DFT results

Crystal; Symmetry; Case; Theory; Remark; Result; observed
Sc2O3 (scandium(III) oxide); Pbcn, No. 60; same cell size and shape as Y2O3; GGA-PBE; -; hole mass (harmonic mean over directions) 1.531 m_e; -
SnS2 (tin(IV) sulfide); Ibam, No. 72; -; r²SCAN+D3(BJ); -; "density 3.470 g/cm³; mean distance to the nearest neighbour 2.417 Å; lattice constant a 6.280 Å; lattice constant b 8.646 Å; lattice constant c 6.446 Å; mean distance from the Sn site to its 4 nearest neighbours 2.417 Å"; SnS2 (hexagonal, P-3m1): density = 4.5 g/cm³
NaMn2InTe4; I-42m; -; HSE06 hybrid DFT; -; "calculated smallest direct gap 2.600 eV; largest spin moment on one atom 4.448 μB"; -
Si2Sn; P-3m1, No. 164; same cell size and shape as GeSi2; GGA-PBEsol; -; "mean distance to the nearest neighbour 2.342 Å; mean distance from the Sn site to its 4 nearest neighbours 2.593 Å"; -
YGe2TaO6; Fm-3m; on the lattice of ScGe2TaO6; mBJ; -; hole mass (harmonic mean over directions) 0.519 m_e; -
NbRu2Ta; P4/mmm, No. 123; biaxially strained by +1.6% in the (001) plane; PET-OMat-S (machine-learned potential); -; "energy relative to the unstrained cell 7.504 meV/atom; mean in-plane stress, positive in tension 4.582 GPa"; -
AuCu; Pm-3m; -; PET-OMAD-S (machine-learned potential); -; energy relative to the P-6m2 structure -66.33 meV/atom; -
Mg3ZnGe2Si2N8; P1; -; r2SCAN meta-GGA; -; "lattice constant a 5.077 Å; lattice constant b 5.369 Å; lattice constant c 6.489 Å; density 4.242 g/cm³; mean distance to the nearest neighbour 1.847 Å"; -
GeO8SiZr2; Cmmm, No. 65; -; GGA-PBEsol; -; volume 10.7 Å³/atom; -
W2MoCrN4; P3m1; -; GGA-PBE; doubtful; formation energy -0.33 eV/atom; -
AsMgNa; P4/nmm, No. 129; under biaxial strain of -2.25% in the (001) plane, other dimensions fixed; PET-OMAD-S (machine-learned potential); -; "energy relative to the unstrained cell 6.504 meV/atom; mean in-plane stress, positive in tension -2.108 GPa"; -
wurtzite indium(III) arsenide; -; under biaxial strain of +1% in the (0001) plane, other dimensions fixed; GFN1-xTB (tight binding); -; "energy relative to the unstrained cell 2.044 meV/atom; mean in-plane stress, positive in tension 1.148 GPa"; -
L12 AuPd3; -; under biaxial strain of +2% in the (110) plane, other dimensions fixed; GGA-PBEsol; without LO-TO splitting; highest zone-center phonon frequency 191 cm-1; -
Au2O2Se; I4/mmm; -; r2SCAN meta-GGA; doubtful; density of states within about 0.2 eV of the Fermi level 0.802 states/eV per atom; -
Al4As3P; Amm2, No. 38; -; HSE06@PBE; -; calculated smallest direct gap 2.086 eV; -
Ga2GeTe4; I-4m2, No. 119; at p = 3 GPa; GGA-PBEsol; -; volume 25.1 Å³/atom; -